First-principles data

Ba4Nb2O9 (P-3m1), holes by HSE06+SOC => Seebeck coefficient (1e+18 cm⁻³ doping, 900 K) 846 μV K⁻¹, Seebeck coefficient (1e+19 cm⁻³ doping, 900 K) 647 μV K⁻¹, Seebeck coefficient (1e+20 cm⁻³ doping, 900 K) 449 μV K⁻¹, Seebeck coefficient (1e+21 cm⁻³ doping, 900 K) 252 μV K⁻¹
cubic La3Ir3O11 (Pn-3, No. 201), Ir 4f photoelectron line, reference: iridium, in space group 225 by r²SCAN => binding energy with respect to EF 61.08 eV, XPS chemical shift 0.28 eV, initial-state core-level shift 0.40 eV, final-state contribution to the core-level shift -0.12 eV
orthorhombic BeGeN2 (Pna21, No. 33) by r²SCAN => static dielectric constant ε0 9.2
rhombohedral Cu3VSeS3 (R3m, No. 160), 300 K by r²SCAN => 50% thermal conductivity accumulation frequency 43 cm⁻¹, 90% thermal conductivity accumulation frequency 72 cm⁻¹
tetragonal Rb2(N3)I (P4/mbm, No. 127), hole transport by HSE06+SOC => Seebeck coefficient (1e+18 cm⁻³ doping, 900 K) 791 μV K⁻¹, Seebeck coefficient (1e+19 cm⁻³ doping, 900 K) 592 μV K⁻¹, Seebeck coefficient (1e+20 cm⁻³ doping, 900 K) 394 μV K⁻¹, Seebeck coefficient (1e+21 cm⁻³ doping, 900 K) 195 μV K⁻¹
Cu3PSe3S (Cm), holes by HSE06+SOC => Seebeck coefficient (1e+18 cm⁻³ doping, 600 K) 602 μV K⁻¹, Seebeck coefficient (1e+19 cm⁻³ doping, 600 K) 406 μV K⁻¹, Seebeck coefficient (1e+20 cm⁻³ doping, 600 K) 233 μV K⁻¹, Seebeck coefficient (1e+21 cm⁻³ doping, 600 K) 119 μV K⁻¹
Sc4Se5S (C2/m), at 300 K by r²SCAN => 50% thermal conductivity accumulation frequency 49 cm⁻¹, 90% thermal conductivity accumulation frequency 121 cm⁻¹
antifluorite Na2Se (Fm-3m, No. 225) by r2SCAN+rVV10 => maximum phonon wavenumber 234 cm⁻¹, maximum ωLO(Γ) 225 cm⁻¹, mean phonon frequency 146 cm⁻¹, ΘD from the first moment of the phonon DOS 279 K, largest gap in the vibrational density of states (VDOS) 0 cm⁻¹, zero-point energy (ZPE) 27.1 meV/atom
Ag2GeTeS2 (Imm2) by r2SCAN+SOC (remark: The undoped crystal's own electrons and holes change the coefficient by 10 μV/K or more up to 10¹⁸ per cm³ at 600 K and up to 10¹⁹ at 900 K, and the second set's often at heavier doping and lower temperature too. Those values, of which some even have their sign reversed, hang on the gap, and on giving electrons and holes the same relaxation time. r2SCAN usually makes a gap too narrow. HSE06 gives these bands a gap of 0.97 eV) => undoped Seebeck coefficient α at room temperature (scattering rate ∝ DOS) -690 μV K⁻¹, undoped Seebeck coefficient α at 600 K (scattering rate ∝ DOS) -346 μV K⁻¹, undoped Seebeck coefficient α at 900 K (scattering rate ∝ DOS) -232 μV K⁻¹
monoclinic ordered AgAlTe0.5Se1.5 (C2, No. 5) by r2SCAN+SOC => undoped electrical conductivity over relaxation time along the best-conducting direction at 900 K 0.00024 ×10¹⁸ per Ω m s, electrical conductivity divided by relaxation time (undoped, second-best conducting axis, 900 K) 0.00022 ×10¹⁸ per Ω m s, undoped σ/τ along the least conducting axis at 900 K 0.00022 ×10¹⁸ per Ω m s
tetragonal Co2Pt3 (I4/mmm, No. 139) by PBEsol => electron-phonon coupling strength in the minority spin channel 0.47, transport e-ph coupling strength of minority-spin electrons 0.55
tetragonal La2Ag2O2TeSe (P4mm, No. 99) by r²SCAN => mean on-site interatomic force constant (IFC) for Ag 42 N/m, mean on-site interatomic force constant (IFC) for La 161 N/m, mean on-site interatomic force constant (IFC) for O 123 N/m, mean on-site interatomic force constant (IFC) for Te 86 N/m, mean on-site interatomic force constant (IFC) for Se 76 N/m
monoclinic Fe15O16 (C2/m, No. 12) by r2SCAN+U (remark: has imaginary modes) => largest imaginary phonon frequency -409 cm⁻¹, maximum phonon wavenumber 684 cm⁻¹, maximum ωLO(Γ) 676 cm⁻¹
SmB3O6 (C2/c), electrons by r2SCAN+SOC => Seebeck coefficient (1e+18 cm⁻³ doping, 300 K) -709 μV K⁻¹, Seebeck coefficient (1e+19 cm⁻³ doping, 300 K) -511 μV K⁻¹, Seebeck coefficient (1e+20 cm⁻³ doping, 300 K) -313 μV K⁻¹, Seebeck coefficient (1e+21 cm⁻³ doping, 300 K) -124 μV K⁻¹
rhombohedral CsBO2 (R-3c, No. 167), electrons in the conduction band by HSE06+SOC => Seebeck coefficient (1e+18 cm⁻³ doping, 300 K) -409 μV K⁻¹, Seebeck coefficient (1e+19 cm⁻³ doping, 300 K) -218 μV K⁻¹, Seebeck coefficient (1e+20 cm⁻³ doping, 300 K) -71 μV K⁻¹
CaPd2As2 (I4/mmm) by r²SCAN => median phonon energy weighted by contribution to the resistivity at 77 K 6.7 meV
orthorhombic ordered Cd0.5Zn0.5Te0.5Se0.5 (I212121, No. 24) by r2SCAN+SOC (remark: The undoped crystal's own electrons and holes change the coefficient by 10 μV/K or more up to 10¹⁸ per cm³ at 900 K, and the second set's often at heavier doping and lower temperature too. Those values hang on the gap, and on giving electrons and holes the same relaxation time. r2SCAN usually makes a gap too narrow. HSE06 gives these bands a gap of 1.41 eV) => relaxation-time-normalized electrical conductivity of the undoped crystal at 600 K 0.00018 ×10¹⁸ per Ω m s, relaxation-time-normalized electrical conductivity of the undoped crystal at 900 K 0.0087 ×10¹⁸ per Ω m s
Y2In2SeS3 (P3m1) by r2SCAN+rVV10 => Y-projected mean phonon frequency 148 cm⁻¹, In-projected mean phonon frequency 47 cm⁻¹, Se-projected mean phonon frequency 130 cm⁻¹, S-projected mean phonon frequency 206 cm⁻¹
CaZnSi2N4 (I-4) by HSE06 => electronic dielectric constant 4.71, real part of the refractive index 2.17, double refraction 0.045, below-gap reflectance 0.136, electronic part of the polarisability (αel) 11.9 Å³ per formula unit
tetragonal La2Mo3O12 (P-421m, No. 113) by r²SCAN (remark: has imaginary modes) => largest imaginary phonon frequency -39 cm⁻¹, maximum phonon wavenumber 987 cm⁻¹, maximum ωLO(Γ) 987 cm⁻¹
monoclinic HfTi2Ni3PdAs4 (Pm, No. 6) by r2SCAN+SOC (remark: The undoped crystal's own electrons and holes change the coefficient by 10 μV/K or more up to 10²⁰ per cm³ at 300 K, up to 10²¹ at 600 K and up to 10²¹ at 900 K, and the second set's often at heavier doping and lower temperature too. Those values, of which some even have their sign reversed, hang on the overlap, and on giving electrons and holes the same relaxation time. r2SCAN can close a real gap. HSE06 gives these bands no gap) => undoped Seebeck coefficient α at room temperature (scattering rate ∝ DOS) 23 μV K⁻¹, undoped Seebeck coefficient α at 600 K (scattering rate ∝ DOS) 35 μV K⁻¹, undoped Seebeck coefficient α at 900 K (scattering rate ∝ DOS) 41 μV K⁻¹
tetragonal Sc4Ge2O (I4/mmm, No. 139) by r²SCAN => local magnetic moment on Ge -0.04 Bohr magnetons
monoclinic Na3NbO4 (C2/m, No. 12), 300 K by r²SCAN => a-axis phonon thermal conductivity κph 2.1 W/(m K), κL along b 1.8 W/(m K), κL along c 2.1 W/(m K)
monoclinic AgIn(SeO4)2 (C2/m, No. 12) by r²SCAN => r.m.s. amplitude of vibration of selenium parallel to the a axis at 298 K 0.103 angstrom, RMS atomic displacement (Se, b axis, 298 K) 0.084 angstrom, rms thermal displacement of Se atoms parallel to c at 298 K 0.106 angstrom, r.m.s. amplitude of vibration of oxygen parallel to the a axis at 298 K 0.140 angstrom, RMS atomic displacement (O, b axis, 298 K) 0.134 angstrom, rms thermal displacement of O atoms parallel to c at 298 K 0.131 angstrom